compound, space group, system, theory, remark, result
Ca2Pd2Au3 (110), C2/m, film 12.0 angstroms in thickness, DFT-LDA, -, mean density of states in a window of roughly ±0.2 eV centred on E_F 0.325 states/eV per atom
FePt5, P-62m, "(10-10) surface, 12.4 Å film", r2SCAN meta-GGA, -, mean density of states in a window of roughly ±0.2 eV centred on E_F 0.874 states/eV per atom; near-E_F spin polarization -32.48 %; largest local spin magnetic moment μ_spin 3.583 μB
Ti3Pt2PdZn2Al (010), Amm2, film 6.4 angstroms in thickness, DFT-LDA, -, mean density of states in a window of roughly ±0.2 eV centred on E_F 1.155 states/eV per atom
LaPtAs, P-6m2, -, N12, -, mean density of states in a window of roughly ±0.2 eV centred on E_F 0.371 states/eV per atom; average v_F 3.409 10⁵ m/s
BaMgAg2In, I-4m2, -, HISS, -, mean density of states in a window of roughly ±0.2 eV centred on E_F 0.447 states/eV per atom
LaScPd2 (110), P4/mmm, film 11.9 angstroms in thickness, DFT-LDA, -, mean density of states in a window of roughly ±0.2 eV centred on E_F 0.928 states/eV per atom
TiCu2Al (10-10), P6_3/mmc, film 3.5 angstroms in thickness, HSE06 hybrid DFT, -, mean density of states in a window of roughly ±0.2 eV centred on E_F 0.717 states/eV per atom
Au3CuIn (001), P2_1/c, film 8.3 angstroms in thickness, DFT-LDA, -, mean density of states in a window of roughly ±0.2 eV centred on E_F 0.364 states/eV per atom
Pd2InAl, -, "(110) film, about 9 Å thick", r2SCAN meta-GGA, -, mean density of states in a window of roughly ±0.2 eV centred on E_F 0.356 states/eV per atom
PdNiIn3 (10-10), P-3m1, film 15.4 angstroms in thickness, HSEsol, -, mean density of states in a window of roughly ±0.2 eV centred on E_F 0.308 states/eV per atom
BaMgGa3, -, "slab model of the (100) surface, about 14 Å thick, with indium in place of the outermost gallium", HISS, -, mean density of states in a window of roughly ±0.2 eV centred on E_F 0.382 states/eV per atom
Hf2TaSe6, R-3, "atomically thin sheet, number of layers: 3", HSEsol, -, mean density of states in a window of roughly ±0.2 eV centred on E_F 0.342 states/eV per atom
TiTaW4 (100), Cmmm, film 8.9 angstroms in thickness, HSE06 hybrid DFT, doubtful, mean density of states in a window of roughly ±0.2 eV centred on E_F 0.532 states/eV per atom
Zr2Ni2GeSb (110), I-42d, film 4.2 angstroms in thickness, HSE06 hybrid DFT, -, mean density of states in a window of roughly ±0.2 eV centred on E_F 0.830 states/eV per atom
Y3MnAl3Si2, P-62m, -, DFT (PBEsol), not the ground state, mean density of states in a window of roughly ±0.2 eV centred on E_F 0.569 states/eV per atom; near-E_F spin polarization -57.76 %; Voigt–Reuss–Hill shear modulus 74.39 GPa; E_VRH 178.1 GPa; elastic modulus C11 174.3 GPa; elastic modulus C12 41.54 GPa
Fe3In (10-10), P6_3/mmc, film 9.3 angstroms in thickness, DFT (PBEsol), -, mean density of states in a window of roughly ±0.2 eV centred on E_F 0.839 states/eV per atom; near-E_F spin polarization -34.92 %; largest local spin magnetic moment μ_spin 2.420 μB
TiTa5W6 (001), Immm, film 20.3 angstroms in thickness, vdW-DF2, -, mean density of states in a window of roughly ±0.2 eV centred on E_F 0.925 states/eV per atom
AgCu2Zn3 (110), P4/mmm, film 4.0 angstroms in thickness, WC, doubtful, mean density of states in a window of roughly ±0.2 eV centred on E_F 0.391 states/eV per atom
CaLaYAg, P4mm, "(110) surface, 12.8 Å film", GAM, -, mean density of states in a window of roughly ±0.2 eV centred on E_F 1.380 states/eV per atom
Rh3Si, I4/mcm, -, rev-vdW-DF2, -, mean density of states in a window of roughly ±0.2 eV centred on E_F 0.843 states/eV per atom
ScZr4N5, -, "slab model of the (110) surface, ≈10-Å-thick layer, film plane {210} in the underlying cubic frame, outermost N exchanged for P", DFT (PBEsol), -, mean density of states in a window of roughly ±0.2 eV centred on E_F 0.363 states/eV per atom
AmP, Fm-3m, -, MS-B86bl, -, mean density of states in a window of roughly ±0.2 eV centred on E_F 1.671 states/eV per atom; average v_F 1.480 10⁵ m/s; near-E_F spin polarization 99.85 %; largest local spin magnetic moment μ_spin 6.106 μB
Zr6C2N (001), P4_2/mnm, film 10.0 angstroms in thickness, DFT (PBEsol), -, mean density of states in a window of roughly ±0.2 eV centred on E_F 0.844 states/eV per atom
YRhSb, F-43m, -, r2SCAN meta-GGA, -, mean density of states in a window of roughly ±0.2 eV centred on E_F 0.962 states/eV per atom; average v_F 3.562 10⁵ m/s
YScGa, P4/nmm, "(100) surface, 6.4 Å film", r2SCAN meta-GGA, -, mean density of states in a window of roughly ±0.2 eV centred on E_F 1.310 states/eV per atom
Ti3Ni3GeSi2 (10-10), P-62m, film 21.0 angstroms in thickness, DFT-LDA, -, mean density of states in a window of roughly ±0.2 eV centred on E_F 0.712 states/eV per atom
Au4CuGa (010), Cmmm, film 10.9 angstroms in thickness, HSE06 hybrid DFT, -, mean density of states in a window of roughly ±0.2 eV centred on E_F 0.280 states/eV per atom
TaMoB, Cmcm, -, DFT (PBEsol), -, mean density of states in a window of roughly ±0.2 eV centred on E_F 0.362 states/eV per atom; Voigt–Reuss–Hill shear modulus 173.2 GPa; E_VRH 433.2 GPa; Poisson's ratio (Voigt–Reuss–Hill average) 0.251; aggregate compressional wave velocity V_P 6.410 km s⁻¹; isotropic aggregate V_S 3.697 km s⁻¹
HfZr2NbN4 (110), P4/mmm, film 6.7 angstroms in thickness, DFT (PBEsol), -, mean density of states in a window of roughly ±0.2 eV centred on E_F 0.459 states/eV per atom
Sc2Pd3Sn2 (11-20), R3m, film 6.8 angstroms in thickness, r2SCAN+SOC, -, mean density of states in a window of roughly ±0.2 eV centred on E_F 0.548 states/eV per atom
Mg6RhBi2 (10-10), P-62m, film 21.1 angstroms in thickness, HSE03, -, mean density of states in a window of roughly ±0.2 eV centred on E_F 0.197 states/eV per atom
Hf2TiNi, P4/mmm, "(110) surface, 6.6 Å film", DFT (PBEsol), -, mean density of states in a window of roughly ±0.2 eV centred on E_F 1.396 states/eV per atom